* GaGeTe (R-3m, #166): r2SCAN+D4 volume 27.8 Å³/atom
* In6O8(O2) (P21/c, #14): r2SCAN volume 12.8 Å³/atom
* MgAu2S2 (P3121, #152): r2SCAN+rVV10 volume 21.9 Å³/atom
* Nb4VCo3N (R-3m, #166): PBEsol volume 13.0 Å³/atom